DFT results

diamond-cubic Ge (Fd-3m), Te on Ge's site, neutral, 1e20 defects/cm³ by r2SCAN + T-matrix and Boltzmann transport (remark: this method missed its lab check; sensitive to a small gap between the defect's levels) → mode-averaged phonon-defect scattering rate at 0.5 THz with only the interatomic force constants (IFCs) perturbed 0.069 ns⁻¹, mode-averaged phonon-defect scattering rate at 1 THz with only the interatomic force constants (IFCs) perturbed 1.2 ns⁻¹, mode-averaged phonon-defect scattering rate at 1.5 THz with only the interatomic force constants (IFCs) perturbed 9.4 ns⁻¹, mode-averaged phonon-defect scattering rate at 2 THz with only the interatomic force constants (IFCs) perturbed 45 ns⁻¹, mode-averaged phonon-defect scattering rate at 3 THz with only the interatomic force constants (IFCs) perturbed 26 ns⁻¹, mode-averaged phonon-defect scattering rate at 4 THz with only the interatomic force constants (IFCs) perturbed 11 ns⁻¹
diamond cubic Si (Fd-3m, #227), Br_Si, charge state +2, 1 unpaired electron, free-carrier scattering neglected, defect concentration 1 × 10²⁰ cm⁻³ by PBEsol (partly with r2SCAN force constants) + T-matrix and Boltzmann transport (remark: the same calculation in r2SCAN missed its lab check on dopants that give free carriers; leaves out scattering by the defect's spin or reorientation; from a small supercell, whose images affect the defect strongly) → mode-averaged phonon-defect scattering rate at 1 THz with only the interatomic force constants (IFCs) perturbed 0.55 ns⁻¹, mode-averaged phonon-defect scattering rate at 1.5 THz with only the interatomic force constants (IFCs) perturbed 3.0 ns⁻¹, mode-averaged phonon-defect scattering rate at 2 THz with only the interatomic force constants (IFCs) perturbed 12 ns⁻¹, mode-averaged phonon-defect scattering rate at 3 THz with only the interatomic force constants (IFCs) perturbed 200 ns⁻¹, mode-averaged phonon-defect scattering rate at 4 THz with only the interatomic force constants (IFCs) perturbed 160 ns⁻¹, mode-averaged phonon-defect scattering rate at 6 THz with only the interatomic force constants (IFCs) perturbed 96 ns⁻¹
ZnInGaO4 (R3m, #160), Mg_i, modeled as ordered, q = +2 defects at 1E20/cm³, no phonon scattering by electrons or holes by PBEsol (partly with r2SCAN force constants) + T-matrix and Boltzmann transport (remark: the same calculation in r2SCAN missed its lab check on dopants that give free carriers; the defect's scattering is probably a little low; the real, disordered material conducts heat much less well) → mode-averaged phonon-defect scattering rate at 0.5 THz with only the interatomic force constants (IFCs) perturbed 0.035 ns⁻¹, mode-averaged phonon-defect scattering rate at 1 THz with only the interatomic force constants (IFCs) perturbed 0.55 ns⁻¹, mode-averaged phonon-defect scattering rate at 1.5 THz with only the interatomic force constants (IFCs) perturbed 3.5 ns⁻¹
alpha-Al2O3 (R-3c, #167), Pt_Al, q = -3, Pt relaxed off-site, no electron–phonon scattering, defect density 1e20 cm⁻³ by r2SCAN + T-matrix and Boltzmann transport (remark: this method missed its lab check on dopants that give free carriers; the defect's scattering is probably a little low) → mode-averaged phonon-defect scattering rate at 2 THz with only the interatomic force constants (IFCs) perturbed 8.1 ns⁻¹, mode-averaged phonon-defect scattering rate at 3 THz with only the interatomic force constants (IFCs) perturbed 52 ns⁻¹, mode-averaged phonon-defect scattering rate at 4 THz with only the interatomic force constants (IFCs) perturbed 220 ns⁻¹, mode-averaged phonon-defect scattering rate at 6 THz with only the interatomic force constants (IFCs) perturbed 380 ns⁻¹, mode-averaged phonon-defect scattering rate at 8 THz with only the interatomic force constants (IFCs) perturbed 300 ns⁻¹, mode-averaged phonon-defect scattering rate at 12 THz with only the interatomic force constants (IFCs) perturbed 300 ns⁻¹
wurtzite GaN (P63mc, #186), La_Ga, charge state +1, 1 unpaired electron, free-carrier scattering neglected, defect concentration 1 × 10²⁰ cm⁻³ by PBEsol (partly with r2SCAN force constants) + T-matrix and Boltzmann transport (remark: the same calculation in r2SCAN missed its lab check on dopants that give free carriers; the defect's scattering is probably a little low; leaves out scattering by the defect's spin or reorientation; rough, as its electronic state depends on the k-points; sensitive to a small gap between the defect's levels) → mode-averaged phonon-defect scattering rate at 1 THz with only the interatomic force constants (IFCs) perturbed 0.86 ns⁻¹, mode-averaged phonon-defect scattering rate at 1.5 THz with only the interatomic force constants (IFCs) perturbed 9.4 ns⁻¹, mode-averaged phonon-defect scattering rate at 2 THz with only the interatomic force constants (IFCs) perturbed 160 ns⁻¹, mode-averaged phonon-defect scattering rate at 3 THz with only the interatomic force constants (IFCs) perturbed 140 ns⁻¹, mode-averaged phonon-defect scattering rate at 4 THz with only the interatomic force constants (IFCs) perturbed 62 ns⁻¹, mode-averaged phonon-defect scattering rate at 6 THz with only the interatomic force constants (IFCs) perturbed 50 ns⁻¹
zinc-blende GeSi, S_Ge, ordered approximant, 1×10²⁶ neutral defects/m³ by HSE06 (partly with r2SCAN force constants) + T-matrix and Boltzmann transport (remark: the same calculation in r2SCAN missed its lab check; rough, as its electronic state depends on the k-points; the real, disordered material conducts heat much less well; rough, as a distortion around the defect is nearly unstable; the force constants are rough) → mode-averaged phonon-defect scattering rate at 0.5 THz with only the interatomic force constants (IFCs) perturbed 1.5 ns⁻¹, mode-averaged phonon-defect scattering rate at 1 THz with only the interatomic force constants (IFCs) perturbed 88 ns⁻¹, mode-averaged phonon-defect scattering rate at 1.5 THz with only the interatomic force constants (IFCs) perturbed 440 ns⁻¹, mode-averaged phonon-defect scattering rate at 2 THz with only the interatomic force constants (IFCs) perturbed 130 ns⁻¹, mode-averaged phonon-defect scattering rate at 3 THz with only the interatomic force constants (IFCs) perturbed 98 ns⁻¹, mode-averaged phonon-defect scattering rate at 4 THz with only the interatomic force constants (IFCs) perturbed 93 ns⁻¹
beta-Si3N4, C_i, N_defect = 1e20 cm^-3, charge state -2, free-carrier scattering omitted by HSE06 (partly with r2SCAN force constants) + T-matrix and Boltzmann transport (remark: the same calculation in r2SCAN missed its lab check on dopants that give free carriers; the defect's scattering is probably a little low; this method makes the pure crystal's conductivity far too high) → mode-averaged phonon-defect scattering rate at 2 THz with only the interatomic force constants (IFCs) perturbed 1.7 ns⁻¹, mode-averaged phonon-defect scattering rate at 3 THz with only the interatomic force constants (IFCs) perturbed 20 ns⁻¹, mode-averaged phonon-defect scattering rate at 4 THz with only the interatomic force constants (IFCs) perturbed 35 ns⁻¹, mode-averaged phonon-defect scattering rate at 6 THz with only the interatomic force constants (IFCs) perturbed 110 ns⁻¹, mode-averaged phonon-defect scattering rate at 8 THz with only the interatomic force constants (IFCs) perturbed 130 ns⁻¹, mode-averaged phonon-defect scattering rate at 12 THz with only the interatomic force constants (IFCs) perturbed 140 ns⁻¹
wurtzite ZnO (P63mc), interstitial C, charge +1, 1 unpaired electron, no free-carrier scattering, 1e20 defects/cm³ by PBEsol (partly with r2SCAN force constants) + T-matrix and Boltzmann transport (remark: the same calculation in r2SCAN missed its lab check on dopants that give free carriers; the defect's scattering is probably a little low; leaves out scattering by the defect's spin or reorientation; from a small supercell, whose images affect the defect strongly; the longest shear waves are probably too slow; rough, as an atom is too loosely held to be harmonic) → mode-averaged phonon-defect scattering rate at 0.5 THz with only the interatomic force constants (IFCs) perturbed 0.10 ns⁻¹, mode-averaged phonon-defect scattering rate at 1 THz with only the interatomic force constants (IFCs) perturbed 1.2 ns⁻¹
wurtzite AlN, Co_i, charge state +1, 2 unpaired electrons, free-carrier scattering neglected, defect concentration 1 × 10²⁰ cm⁻³ by PBEsol (partly with r2SCAN force constants) + T-matrix and Boltzmann transport (remark: the same calculation in r2SCAN missed its lab check on dopants that give free carriers; the defect's scattering is probably a little low; leaves out scattering by the defect's spin or reorientation) → mode-averaged phonon-defect scattering rate at 2 THz with only the interatomic force constants (IFCs) perturbed 0.11 ns⁻¹, mode-averaged phonon-defect scattering rate at 3 THz with only the interatomic force constants (IFCs) perturbed 0.67 ns⁻¹, mode-averaged phonon-defect scattering rate at 4 THz with only the interatomic force constants (IFCs) perturbed 2.6 ns⁻¹, mode-averaged phonon-defect scattering rate at 6 THz with only the interatomic force constants (IFCs) perturbed 36 ns⁻¹, mode-averaged phonon-defect scattering rate at 8 THz with only the interatomic force constants (IFCs) perturbed 90 ns⁻¹, mode-averaged phonon-defect scattering rate at 12 THz with only the interatomic force constants (IFCs) perturbed 100 ns⁻¹
3C-SiC, Fe_Si, charge state +2, 2 unpaired electrons, free-carrier scattering neglected, defect concentration 1 × 10²⁰ cm⁻³ by r2SCAN + T-matrix and Boltzmann transport (remark: this method missed its lab check on dopants that give free carriers; the defect's scattering is probably a little low; leaves out scattering by the defect's spin or reorientation) → mode-averaged phonon-defect scattering rate at 2 THz with only the interatomic force constants (IFCs) perturbed 0.11 ns⁻¹, mode-averaged phonon-defect scattering rate at 3 THz with only the interatomic force constants (IFCs) perturbed 0.57 ns⁻¹, mode-averaged phonon-defect scattering rate at 4 THz with only the interatomic force constants (IFCs) perturbed 1.8 ns⁻¹, mode-averaged phonon-defect scattering rate at 6 THz with only the interatomic force constants (IFCs) perturbed 8.4 ns⁻¹, mode-averaged phonon-defect scattering rate at 8 THz with only the interatomic force constants (IFCs) perturbed 34 ns⁻¹, mode-averaged phonon-defect scattering rate at 12 THz with only the interatomic force constants (IFCs) perturbed 60 ns⁻¹